Simulation summary

[DFT-r2SCAN] HfO2 (polar orthorhombic Pca2₁) doped with La on 6.25% of the cation sublattice and charge-balanced by vacancies on 1.56% of O sites, biaxially strained (0%) (111) film, single Hf30La2O63 SQS, coherent polarization reversal through the tetragonal structure (remark: not checked against measurements; the tetragonal structure is distorted): energy barrier for polarization reversal = 69.7 meV per formula unit, ΔE between final and initial polarization states, E_final − E_initial, with dopants kept on their original sites = 46.3 meV per formula unit, ½ΔP on switching, c-axis component = 46.0 μC cm⁻²
[DFT-r2SCAN] polar o-HfO2 co-doped on the cation sublattice with Y (6.25%) and Nb (6.25%), (001) film, 0% biaxial strain, one Hf28Y2Nb2O64 SQS, lowest-barrier unconstrained switching path found, 32 f.u. (remark: not checked against measurements): energy barrier for polarization reversal = 40.7 meV per formula unit
[HSE06 on r2SCAN+rVV10 geometries] wurtzite AlN with Ca on 8.33% of the cation sites and Ti on 8.33% of the cation sites, (0001) film at -3% biaxial strain, one quasi-random Al40Ca4Ti4N48 cell, lowest unconstrained path found for polarization reversal in 48 formula units (remark: not checked against measurements): energy barrier for polarization reversal = 84.4 meV per formula unit
[r2SCAN+rVV10] polar orthorhombic (Pca21) HfO2 with La on 12.5% of the cation sites and compensating vacancies on 3.12% of the O sites, with the dopants filling adjacent cation planes in turn, normal to the polar phase's c axis, stress-free, Hf28La4O62 cell, uniform polarization reversal through the tetragonal structure (remark: not checked against measurements; the polar phase is strongly distorted; the tetragonal structure is no minimum here, so the path may pass by others): energy barrier for polarization reversal = 116.2 meV per formula unit, ΔE between final and initial polarization states, E_final − E_initial, with dopants kept on their original sites = 98.3 meV per formula unit, ½ΔP on switching, c-axis component = 39.9 μC cm⁻²
[DFT (LDA)] ZrO2 (polar orthorhombic Pca2₁) doped with Ba on 6.25% of the cation sublattice and charge-balanced by vacancies on 3.12% of O sites, (001) film, +2% biaxial strain, one Zr30Ba2O62 SQS, lowest-barrier unconstrained switching path found, 32 f.u. (remark: not checked against measurements): energy barrier for polarization reversal = 35.7 meV per formula unit
[DFT-PBEsol] wurtzite GaN co-doped with Mg (8.33% of cation sites) and Ge (8.33% of cation sites), zero stress, one Ga40Mg4Ge4N48 SQS supercell, best unconstrained minimum-energy path found for switching 48 f.u. (remark: not checked against measurements): energy barrier for polarization reversal = 104.0 meV per formula unit
[HSE06 on r2SCAN+rVV10 geometries] polar orthorhombic (Pca21) HfO2 with N on 3.12% of the anion sites and compensating vacancies on 1.56% of the O sites, (111) film at -2% biaxial strain, Hf32O61N2 cell, uniform polarization reversal with the polar and spacer layers swapping roles (remark: not checked against measurements): energy barrier for polarization reversal = 65.8 meV per formula unit
[DFT (LDA)] Ce-alloyed polar Pca2₁ Hf0.5Zr0.5O2 with Ce on 12.5% of cation sites, (111) layer under equibiaxial strain of 0%, one Hf14Zr14Ce4O64 special quasi-random cell, domain-wall-free switching through Pbcm with oxygen displaced across the cation layers (remark: not checked against measurements): energy barrier for polarization reversal = 152.6 meV per formula unit, ΔE between final and initial polarization states, E_final − E_initial, with dopants kept on their original sites = 0.1 meV per formula unit, ½ΔP on switching, c-axis component = 71.5 μC cm⁻²